{"compound": "HfPt3Se5Te3", "space_group": "P3m1", "method": "MS0", "electronic DOS in a window of about ±0.4 eV centered on the Fermi energy [states/eV per atom]": 0.273}
{"compound": "In₈N₃As₅", "space_group": "No. 25", "system": "neutral indium vacancy (site 2 of 5), periodic cell with 32 atoms", "method": "vdW-DF-cx", "remark": "doubtful: the moment doesn't fit the electron count, so bands are partly filled on this k-mesh", "net spin magnetisation per cell [μ_B]": 1.837, "largest local magnetic moment (spin contribution) [μ_B]": 0.646}
{"compound": "NbMoAl6", "space_group": "C2/m", "system": "(010) surface, 5.8 Å film", "method": "HSE06 hybrid DFT", "electronic DOS in a window of about ±0.2 eV centered on the Fermi energy [states/eV per atom]": 0.232, "spin polarization near EF [%]": -1.99, "largest local magnetic moment (spin contribution) [μ_B]": 0.124}
{"compound": "Zr₄C₂SbS", "space_group": "No. 187", "system": "scandium-on-zirconium substitution (site 1 of 2), on 1 of 16 sublattice sites", "method": "DFT-LDA", "electronic DOS in a window of about ±0.4 eV centered on the Fermi energy [states/eV per atom]": 0.400}